Computed values

Task: estimate the HSE06 result for an O atom (bonded to 1 H at 0.98 Å and 1 Ge at 1.73 Å with an angle of 116°; 1.9 Å into the amorphous GeO2 from the interface) in a stack of GeO2 on (110) germanium (remark: one small model of the interface).
Answer: q_IAO(O) in the ground state -0.82 e

Q: What does HSE06 give for an O atom (bonded to 2 Si at 1.61 to 1.64 Å with an angle of 140°; 1.9 Å into the amorphous SiO2 from the interface) in a stack of amorphous SiO2 on amorphous InGaZnO4 (remark: one small model of the interface)?
A: The q_IAO(O) in the ground state is -0.91 e.

Task: estimate the HSE06 result for an O atom (bonded to 3 La at 2.30 to 2.35 Å; 6.3 Å into the amorphous La2O3 from the interface) in a stack of a-La2O3 on a-HfO2 (remark: one small model of the interface).
Answer: q_IAO(O) in the ground state -0.69 e

Q: What does HSE06 give for an O atom (bonded to 2 Si at 1.61 to 1.66 Å with an angle of 148°; 3.4 Å from the defect's centre; 1.3 Å into the amorphous SiO2 from the interface) at a Si dangling bond (backed by three Si, a model of the Pb1 centre) (charge -1; 0.9 Å into the Si from the interface) in a stack of Si(001)–SiO2 interface model 2 (remark: one small model of the interface)?
A: The q_IAO(O) in the ground state is -0.91 e.

Q: What does HSE06 give for an O atom (bonded to 1 Si at 1.66 Å and 2 Hf at 2.16 to 2.35 Å; 3.1 Å from the defect's centre; 0.4 Å into the monoclinic HfO2 from the interface) at an O vacancy (charge +2; 1.8 Å into the monoclinic HfO2 from the interface) in a stack of layer of (001)-oriented m-HfO2 with an amorphous SiO2 underlayer (remark: one small model of the interface; atoms move off their sites)?
A: The q_IAO(O) in the ground state is -0.88 e.

Task: estimate the HSE06 result for an O atom (bonded to 1 H at 1.04 Å, 1 C at 1.53 Å and 1 Si at 1.79 Å; bonded to the added H; 0.3 Å into the amorphous SiO2 from the interface) at interstitial H (charge +1; 0.5 Å into the amorphous SiO2 from the interface) in a stack of SiO2/4H-SiC(1-100) stack (remark: one small model of the interface).
Answer: q_IAO(O) in the ground state -0.52 e

Task: estimate the HSE06 on HSE06+D3(BJ) geometries result for an O atom (bonded to 2 Hf at 1.93 to 1.96 Å with an angle of 111°; 1.8 Å into the amorphous HfO2 from the interface) in a stack of amorphous HfO2 on single-layer WSe2 (remark: one small model of the interface).
Answer: q_IAO(O) in the ground state -0.72 e

Q: What does HSE06 give for an O atom (bonded to 1 Ga at 1.89 Å, 1 Zn at 1.93 Å and 1 W at 1.97 Å; bonded to the added W; 1.9 Å into the amorphous InGa3Zn2O8 from the interface) at W on Ga's site with added H (charge +3; spin moment 1 μB; 2.7 Å into the amorphous InGa3Zn2O8 from the interface) in a stack of a-Al2O3 on a-InGa3Zn2O8 (remark: one small model of the interface; includes a wider rearrangement of the stack; a lower structure may be missing)?
A: The q_IAO(O) in the ground state is -0.86 e.

Task: estimate the HSE06 result for an O atom (bonded to 2 Hf at 2.05 to 2.13 Å and 1 Zr at 2.13 Å; 2.7 Å from the defect's centre; 5.6 Å into the orthorhombic Hf0.5Zr0.5O2 from the interface) at an O vacancy (charge 0; 3.0 Å into the orthorhombic Hf0.5Zr0.5O2 from the interface) in a stack of orthorhombic Hf0.5Zr0.5O2(100)/amorphous SiO2 stack (remark: one small model of the interface; the alloy is an ordered stand-in).
Answer: q_IAO(O) in the ground state -0.78 e

Task: estimate the HSE06 result for an O atom (bonded to 3 Hf at 2.06 to 2.25 Å and 1 La at 2.49 Å; 2.5 Å into the amorphous HfO2 from the SiO2/HfO2 interface nearest the channel's lower face) in a stack of Si(001)/SiO2/HfO2 structure with lanthanum incorporated in the gate dielectric (remark: one small model of the interface).
Answer: q_IAO(O) in the ground state -0.75 e

Task: estimate the HSE06 result for an O atom (bonded to 1 H at 0.96 Å and 2 Al at 1.79 to 1.81 Å; bonded to the added H; 4.3 Å into the amorphous Al2O3 from the interface) at an O vacancy with added 2 H (charge +2; 1.4 Å into the amorphous Al2O3 from the interface) in a stack of a-Al2O3 on a-InGaZn4O7 (remark: one small model of the interface; includes a wider rearrangement of the stack).
Answer: q_IAO(O) in the ground state -0.76 e

Task: estimate the HSE06 result for an O atom (bonded to 1 H at 0.97 Å and 2 Hf at 2.23 to 2.25 Å; bonded to the added H; at the interface) at interstitial H (charge +1; 0.4 Å into the amorphous HfO2 from the interface) in a stack of amorphous HfO2 on amorphous InGaZnO4 (remark: one small model of the interface; includes a wider rearrangement of the stack).
Answer: q_IAO(O) in the ground state -0.78 e

Q: What does HSE06 give for an O atom (bonded to 3 Al at 1.79 to 2.19 Å and 1 Hf at 2.34 Å; 2.4 Å from the defect's centre; 1.5 Å into the amorphous Al2O3 from the interface) at an O vacancy (charge +2; 0.3 Å into the amorphous Al2O3 from the interface) in a stack of a-HfO2 on a-Al2O3 (remark: one small model of the interface; includes a wider rearrangement of the stack; atoms move off their sites; the defect has rebonded away from its first site)?
A: The q_IAO(O) in the ground state is -0.88 e.

Task: estimate the HSE06 result for an O atom (bonded to 1 Si at 1.65 Å and 2 Ga at 1.93 to 1.99 Å; 0.8 Å into the β-Ga2O3 from the interface) in a stack of β-Ga2O3(010) capped with amorphous SiO2 (remark: one small model of the interface).
Answer: q_IAO(O) in the ground state -0.81 e

Task: estimate the HSE06 result for an O atom (bonded to 3 Al at 1.71 to 1.85 Å; 5.3 Å into the amorphous Al2O3 from the interface) in a stack of Al2O3 on In0.5Ga0.5As(110) (remark: one small model of the interface; the alloy is an ordered stand-in).
Answer: q_IAO(O) in the ground state -0.91 e

Task: estimate the HSE06 result for an O atom (bonded to 3 Zr at 2.04 to 2.15 Å; 1.8 Å into the monoclinic ZrO2 from the interface) in a stack of layer of (001)-oriented m-ZrO2 with an amorphous SiO2 underlayer (remark: one small model of the interface).
Answer: q_IAO(O) in the ground state -0.78 e